{"formula": "AlN (wurtzite), Sc content 33.3% of cation sites", "case": "Al32Sc16N48 SQS (one configuration), (0001) film strained biaxially by +1%, homogeneous +P to -P or reverse switching through the layered hexagonal structure", "xc": "HSE06 on r2SCAN+rVV10 geometries", "computed energy gap (at the transition state) [eV]": 2.50}
{"formula": "CH3CHCHC(CH3)O* on Mo(110)", "xc": "optB88-vdW//rev-vdW-DF2", "remark": "the same calculation in rev-vdW-DF2 missed its lab check on binding energies", "harmonic ΔG_ads at 200 °C, 10 Pa [eV]": -1.52, "harmonic ΔG_ads at 300 °C, 10 Pa [eV]": -1.21, "harmonic ΔG_ads at 400 °C, 10 Pa [eV]": -0.89}
{"formula": "hydroxylated (0001) surface of wurtzite ZnO with 5.6 bridging OH groups per nm²", "case": "surface O atom (bonded to Zn, and to Si of the adsorbate; accepting an H bond from O; 0.7 Å above the adsorbate-free surface's top heavy atom) beside reacted SiCl4 (split into Cl3Si (on O) and Cl (on Zn)), coverage = 0.92/nm2", "xc": "r2SCAN on r2SCAN+rVV10 geometries", "remark": "the slab has an unscreened polarization field; other products may be lower", "Bader charge on O in the ground state [e]": -1.50, "O Bader charge (core-hole state, incl. hole charge) [e]": -0.87}
{"formula": "SnF4(001) facet", "case": "reaction Sn* + F* + SiCl4(g) → SnCl* + SiFCl3(g) at a top Sn atom (originally bonded to 6 F), 1.65 nm² slab cell", "xc": "r2SCAN+rVV10", "remark": "not checked against measurements", "energy change on ligand uptake [eV]": -0.84}
{"formula": "gaseous nPrSH", "case": "name: 1-propanethiol", "xc": "binary-encounter-Bethe (BEB) theory on Hartree-Fock orbitals with an ωB97M-V threshold", "remark": "not checked against measurements", "total electron ionization cross section at 70 eV [Å²]": 12.0, "total electron ionization cross section at 100 eV [Å²]": 11.6, "total electron ionization cross section at 200 eV [Å²]": 9.00, "total electron ionization cross section at 500 eV [Å²]": 5.18, "total electron ionization cross section at 1000 eV [Å²]": 3.12}
{"formula": "ordered Ge0.25Si0.75", "sg": "P-4m2", "case": "Ta atom occupying a Ge lattice site (Ta_Ge), ordered alloy", "xc": "r2SCAN meta-GGA", "remark": "may be far off, from a poor partition", "Bader charge of the Ta atom in charge state +1 [e]": 0.92, "Bader charge of the Ta atom in charge state 0 [e]": 0.95, "Bader charge of the Ta atom in charge state -1 [e]": 0.89}
{"formula": "Zn-site Sn with added H close to the a-Al2O3/a-InGaZn4O7 interface", "case": "in the amorphous InGaZn4O7, 0.3 Å away from interface 1", "xc": "HSE06 hybrid DFT", "remark": "one site in one model; one charge is only metastable; the glass itself may hold the carrier; its depth differs with its charge; this method missed its lab check", "thermodynamic charge-state transition energy (+3/+2) measured from the valence band top of amorphous InGaZn4O7 [eV]": 2.52}
{"formula": "gallium nitride (GaN)", "case": "N-on-Ga antisite defect (N_Ga), spin magnetic moments of 1 and 0 μB in charge states +1 and 0, respectively", "xc": "r2SCAN + one-dimensional multiphonon theory with HSE06 coupling", "remark": "other routes probably dominate; depends on where the coupling is taken; such values missed their lab check badly, and real capture can be far faster", "direct multiphonon-emission cross section for conduction-band electron capture at 300 K, q = +1 [cm²]": 6.9e-17}
{"formula": "wurtzite Al0.75Sc0.25N with La on 16.7% of the cation sites", "case": "(0001) film at +1% biaxial strain, one quasi-random Al28Sc12La8N48 cell", "xc": "DFT-LDA", "remark": "the same calculation in r2SCAN+rVV10 missed its lab check", "kt² [%]": 19.0}
{"formula": "In-Ga-O in the amorphous phase (In:Ga at. ratio 1:5)", "case": "O atom (neighbours Ga at 1.81 Å (which has 4 O), In at 2.13 Å (5 O), In at 2.13 Å (6 O); 2.44 Å from the defect) at interstitial H (charge 0; as H on metal; nearest metals Ga at 2.2 Å, In at 2.8 Å, Ga at 2.8 Å, Ga at 3.0 Å and Ga at 3.1 Å)", "xc": "LAK on r2SCAN geometries", "remark": "a learned potential made the glass; the structure isn't a minimum in HSE06; this form is never the stable one in HSE06", "contact hyperfine parameter for O-17 [MHz]": -31.9, "oxygen-17 principal hyperfine parameter A of smallest magnitude [MHz]": -16.9, "principal value of A(¹⁷O) with the second-largest magnitude [MHz]": -17.2, "¹⁷O hyperfine coupling Azz (largest-magnitude principal value) [MHz]": -61.5}
{"formula": "rutile SnO2", "case": "complex formed by a vacant O site and a Sb atom occupying a Sn lattice site (Va_O–Sb_Sn), charge +1, atom: Sb with 5 O at 2.07 to 2.13 Å, part of the defect", "xc": "r2SCAN ΔSCF", "remark": "such values missed their lab check, which had only other elements", "ΔEB(Sb 3d) relative to Sb_Sn (q = +1) [eV]": -1.19, "initial-state Sb 3d binding-energy shift with respect to the Sb_Sn defect with charge +1 [eV]": -0.88, "final-state contribution to the Sb 3d core-level shift relative to Sb on the Sn site in charge state +1 [eV]": -0.31}
{"formula": "single gas-phase pair of neutral B and Tc atoms", "case": "lowest-energy electronic solution found, vs. two non-interacting atoms", "xc": "scalar-relativistic CCSD(T)", "remark": "not checked against measurements", "interaction energy ΔE_int at 0.9 Å [eV]": 54.85, "interaction energy ΔE_int at 1 Å [eV]": 31.62, "interaction energy ΔE_int at 1.1 Å [eV]": 16.88, "interaction energy ΔE_int at 1.2 Å [eV]": 8.026, "interaction energy ΔE_int at 1.3 Å [eV]": 2.723, "interaction energy ΔE_int at 1.4 Å [eV]": -0.421}
{"formula": "reaction Co(tmeda)Cl2* + Al* → Co(tmeda)Cl* + AlCl* on Al/Co-terminated CoAl(110)", "case": "tmeda: tetramethylethylenediamine", "xc": "optB88-vdW//rev-vdW-DF2", "remark": "the same calculation in rev-vdW-DF2 missed its lab check; the path may rise further; only an estimate, as no saddle converged; further bonds break past the saddle", "ΔE‡ from the separately adsorbed reactants [eV]": 0.66}
{"formula": "amorphous In-Ga-Zn oxide (In:Ga:Zn = 1:1:2)", "case": "O atom (bonded to 2 Ga and 1 Zn; 2.75 Å from the defect) at interstitial H (charge -1; as H on metal; nearest metals Ga at 1.6 Å, Zn at 2.1 Å, Ga at 2.6 Å, Zn at 2.7 Å and Ga at 3.1 Å)", "xc": "HSE06 on r2SCAN geometries", "remark": "such values missed their lab check; a learned potential made the glass; usually not the lowest form at this charge", "¹⁷O C_Q [MHz]": 5.27}
{"formula": "Pd(OH)⁻ formation through loss of neutral OH in DEA to gaseous Pd(OH)2", "xc": "ωB97M-V//ωB97X-D3(BJ)", "remark": "not checked against measurements", "thermodynamic energy threshold E_thr at 0 K [eV]": 1.14}
{"formula": "BBr3 + SiCl3 → BBr2 + SiBrCl3 (abstraction, gas phase)", "xc": "ωB97M-V//ωB97X-D3(BJ)", "remark": "this method missed its lab check on activation energies", "enthalpic barrier at 298 K from infinitely separated reactants along the doublet reaction path [kJ/mol]": 45.7}
{"formula": "a-InGaZnO4", "case": "O atom (bonded to 2 In and 2 Zn; 2.98 Å from the defect) at an O vacancy holding one H (charge -1; as H on metal; the missing O was bonded to 1 In, 1 Ga and 1 Zn; nearest metals In at 1.6 Å, Ga at 1.7 Å, Zn at 2.5 Å, Zn at 2.7 Å and Ga at 3.7 Å)", "xc": "r2SCAN meta-GGA", "remark": "such values missed their lab check; a learned potential made the glass; metals trap two of the electrons, and in HSE06 such forms are almost never as stable as charge +1; the sign means little, as η is near 1", "¹⁷O C_Q [MHz]": 1.04, "ηQ": 0.92}
{"formula": "cuprite (Cu2O)", "case": "interstitial Cl atom (Cl_i)", "xc": "r2SCAN with HSE06 band edges", "remark": "a lower state may be missing", "q_max (stable charge states) [e]": 0.00, "lowest thermodynamically stable charge state [e]": -1}
{"formula": "aqueous equilibrium [CoCl3(H2O)3]⁻ + Cl⁻ ⇌ [CoCl4]²⁻ + 3 H2O", "xc": "PBE0-D3(BJ)/SMD//B3LYP-D4 with 12 explicit outer waters", "remark": "the same calculation in ωB97M-V/SMD missed its lab check; the method's mean absolute error on like measurements is 2.2 log units", "log10 of the stability constant at 25 °C": 0.0}
{"formula": "aqueous conversion of [Zn(HO2)3(H2O)2]⁻ (trigonal bipyramidal, singlet, ligand bound by 3 O, protonated at O ×3) to [Zn(HO2)(H2O2)2(OH)2]⁻ (trigonal bipyramidal, singlet, ligand bound by 1 O and 2 OH, protonated at O ×3 and coordinated O ×2)", "case": "balanced by liquid water; ligand, in any protonation state: peroxide", "xc": "PBE0-D3(BJ)/SMD//B3LYP-D4 with no outer waters", "remark": "not checked against measurements", "standard ΔG at 25 °C [kJ/mol]": -10.9}
{"formula": "a-SiO2 with an OH site density of 4.1 sites/nm²", "case": "reaction [CHO2]* + MoCl5 → Cl* + [CHO2]MoCl4 at a full inhibitor layer of HCOOH (bound by HCOOH + OH* → CHO2* + H2O; 4.1 per nm²), 10 Pa gas pressure, 1.45 nm² cell", "xc": "transition-state theory on rev-vdW-DF2//r2SCAN+rVV10", "remark": "not checked against measurements; an unconfirmed saddle; one patch of a glass that a learned potential made; the slab has a lower form; with estimated vibrations", "Arrhenius activation energy for reaction from the adsorbed state (400 °C) [eV]": 1.20, "log10 of the forward rate constant from the adsorbed state (s⁻¹) at 400 °C": 4.2, "log kb (base 10, backward reaction, s⁻¹) at 400 °C": 7.9, "log10 of the reactive sticking probability at 400 °C": -7.7}
{"formula": "polar Pca2₁ HfO2 containing Al on 12.5% of cation sites together with compensating O-site vacancies on 3.12% of O sites", "case": "(001) layer strained biaxially by 0%, random alloy modelled by a single Hf28Al4O62 SQS, no domain walls, long axis as 1 and polarization direction as 3, fluorite taken as the nonpolar reference", "xc": "DFT-LDA", "remark": "not checked against measurements; a more distorted form of the stress-free polar phase is lower", "elastic tensor component C44 [GPa]": 84, "elastic tensor component C55 [GPa]": 60, "elastic tensor component C66 [GPa]": 107}
{"formula": "amorphous oxide with a metal composition of In:Ga:Zn = 2:1:1", "case": "O atom (bonded to 2 In and 1 Ga; 2.73 Å from the defect) at interstitial H (charge +1; as a hydroxyl; nearest metals Ga at 2.4 Å, In at 2.5 Å, Zn at 2.6 Å, In at 2.6 Å and Zn at 3.0 Å)", "xc": "HSE06 on r2SCAN geometries", "remark": "such values missed their lab check; a learned potential made the glass", "¹⁷O C_Q [MHz]": 4.39}
{"formula": "equilibrium [AlF3(H2O)3](aq) + F⁻(aq) ⇌ [AlF4(H2O)2]⁻(aq) + H2O", "xc": "r2SCAN-D4/SMD//B3LYP-D4 with 12 explicit outer waters", "remark": "the same calculation in ωB97M-V/SMD missed its lab check; the method's mean absolute error on like measurements is 1.9 log units", "log10 of the stability constant at 25 °C": 2.9}
{"formula": "Ta", "sg": "Im-3m", "case": "unsupported (110) film with a thickness of 2.34 nm, made, 10 ML thick", "xc": "r2SCAN meta-GGA", "density of states at the Fermi level [states/(eV atom)]": 1.27}
{"formula": "the 180° domain wall on (11-20) in R3c LiTaO3", "case": "the Y wall, at -1% biaxial strain across the polar axis", "xc": "DFT (PBEsol)", "remark": "not checked against measurements", "γDW [mJ/m²]": 74.2, "barrier to domain-wall propagation by one step, whole wall moving together [mJ/m²]": 27.3, "ΔP across the domain wall [μC/cm²]": 122.2}
{"formula": "MoSi2", "sg": "I4/mmm", "case": "(103) surface, axes: 3.2 × 3.2 × 7.9 Å", "xc": "optB88-vdW//rev-vdW-DF2", "remark": "not checked against measurements", "surface formation energy [J/m2]": 2.28}
{"formula": "electron-induced heterolytic cleavage MgH(NH2) → Mg(NH2)⁺ + H⁻ in the gas phase", "xc": "r2SCAN-D4//ωB97X-D3(BJ)", "remark": "not checked against measurements", "thermodynamic energy threshold E_thr at 0 K [eV]": 9.35}
{"formula": "the reaction Ru(EtCp)(dmpd)* → Ru(cyclo[C(CHCH3)CHCHCHCH])(dmpd)* + H* on Ru(0001) precovered with 7.5 NH per nm²", "case": "1.59 nm² cell, dmpd: 2,4-dimethylpentadienyl", "xc": "RPBE//rev-vdW-DF2", "remark": "any barrier to entering the layer is left out", "ETS − E(gas-phase reactant) [eV]": 2.20}
{"formula": "clean W(100)", "case": "one impact of a neutral 8 eV He atom, 0° off-normal, 0 K slab, initial line of flight 1.18 Å from W in the top layer and 1.37 Å from W at z = 1.5 Å, depth z positive into the slab from the outermost host atom", "xc": "r2SCAN molecular dynamics", "remark": "one trajectory, not a mean", "slab kinetic energy at 0.7 fs [eV]": 0.00, "slab kinetic energy at 4 fs [eV]": 0.00, "slab kinetic energy at 7.3 fs [eV]": 0.00, "slab kinetic energy at 10.8 fs [eV]": 0.00, "slab kinetic energy at 14.6 fs [eV]": 0.03, "slab kinetic energy at 19.1 fs [eV]": 0.13}
{"formula": "reaction Al(CH3)(Cp)* → Al(CH3)* + (Cp)* on Al-terminated γ-TiAl(110)", "xc": "r2SCAN+rVV10//rev-vdW-DF2", "remark": "the same calculation in rev-vdW-DF2 missed its lab check; the slab's lower magnetic state isn't used", "forward activation barrier from the adsorbed reactant [eV]": 0.37}
{"formula": "free-standing (011) slab of monoclinic (P21/c) HfO2 with 8 cation layers", "case": "double-sided HF adsorption, 3 per side per 37 Å² cell", "xc": "r2SCAN+rVV10", "remark": "not checked against measurements", "cation layer 1–2 spacing (surface layer = 1, avg. of both sides) [Å]": 1.588, "cation layer 2–3 spacing (surface layer = 1, avg. of both sides) [Å]": 2.108, "cation layer 3–4 spacing (surface layer = 1, avg. of both sides) [Å]": 1.564, "cation layer 4–5 spacing (surface layer = 1, avg. of both sides) [Å]": 2.124}